## AgPO$_3$ (space group C2/m)
r²SCAN results
mean distance from the P site to its 6 nearest neighbours: 1.714 Å